{"formula": "AgInCr2O8", "sg": "I-4", "xc": "PBEsol+U", "remark": "doubtful", "direction-averaged hole mass mh (harmonic mean) [m0]": 2.272}
{"formula": "rhombohedral Mg2GeSiO6", "sg": "R3", "xc": "PBE", "direction-averaged hole mass mh (harmonic mean) [m0]": 2.145}
{"formula": "rhombohedral GeSi4C5", "sg": "R3m", "xc": "PBE", "direction-averaged hole mass mh (harmonic mean) [m0]": 0.589}
{"formula": "hexagonal BiVC2", "sg": "P63mc", "xc": "r²SCAN+D3(BJ)", "remark": "doubtful: the gap is so narrow that the bands may be inverted", "direction-averaged hole mass mh (harmonic mean) [m0]": 0.441}
{"formula": "tetragonal Ca2BiTaO6", "sg": "I4/m", "xc": "LDA", "direction-averaged hole mass mh (harmonic mean) [m0]": 0.462}
{"formula": "tetragonal InVO4", "sg": "I41/a", "case": "uniaxial strain ε = +1.5% along [110]", "xc": "PBEsol", "remark": "doubtful", "direction-averaged hole mass mh (harmonic mean) [m0]": 1.958}
{"formula": "orthorhombic Hf2ZrTiO8", "sg": "C222", "case": "+3.6% biaxial strain parallel to (001), zero out-of-plane strain", "xc": "PBE", "remark": "doubtful", "direction-averaged hole mass mh (harmonic mean) [m0]": 2.330}
{"formula": "monoclinic Ge3Si3N8", "sg": "Pm", "case": "uniaxial strain ε = -3% along [001]", "xc": "PBE", "direction-averaged hole mass mh (harmonic mean) [m0]": 1.202}
{"formula": "monoclinic ZnSiO3", "sg": "Cm", "case": "uniaxial strain ε = -2% along [001]", "xc": "PBE+D3", "remark": "doubtful", "direction-averaged hole mass mh (harmonic mean) [m0]": 1.397}
{"formula": "cubic perovskite GeTiO3", "xc": "PBE", "remark": "doubtful", "direction-averaged hole mass mh (harmonic mean) [m0]": 1.472}
{"formula": "MgZn2O3", "sg": "P3m1", "case": "+2.4% biaxial strain in the (0001) plane", "xc": "GLLB-SC", "direction-averaged hole mass mh (harmonic mean) [m0]": 1.020}
{"formula": "monoclinic SnSSe", "sg": "Cm", "case": "+1.6% biaxial strain parallel to (001), zero out-of-plane strain", "xc": "PBE+D3(BJ)", "direction-averaged hole mass mh (harmonic mean) [m0]": 0.608, "energy difference ΔE with respect to the unstrained lattice [meV/atom]": 5.187, "average of the two in-plane principal stresses (tension taken as positive) [GPa]": 2.132}
{"formula": "Ca3Mn2O7", "sg": "Cmcm", "case": "-1.2% uniaxial strain along [001]", "xc": "PBE", "direction-averaged hole mass mh (harmonic mean) [m0]": 2.286, "largest local spin magnetic moment μ_spin [μB]": 2.397, "energy difference ΔE with respect to the unstrained lattice [meV/atom]": 1.122, "uniaxial stress σ (positive in tension) [GPa]": -2.639}
{"formula": "tetragonal GaAl2Sb3", "sg": "I-4m2", "case": "uniaxial [001] strain of +1%, laterally clamped", "xc": "PBE", "direction-averaged hole mass mh (harmonic mean) [m0]": 0.122, "energy difference ΔE with respect to the unstrained lattice [meV/atom]": 0.720, "uniaxial stress σ (positive in tension) [GPa]": 0.749}
{"formula": "tetragonal AlPO4", "sg": "I-4", "case": "uniaxial strain ε = +2.4% along [110]", "xc": "revPBE", "direction-averaged hole mass mh (harmonic mean) [m0]": 3.355}
{"formula": "beta-Si3N4", "case": "uniaxial strain ε = +3.6% along [1-100]", "xc": "PBEsol", "direction-averaged hole mass mh (harmonic mean) [m0]": 1.019, "energy difference ΔE with respect to the unstrained lattice [meV/atom]": 13.12, "uniaxial stress σ (positive in tension) [GPa]": 11.31}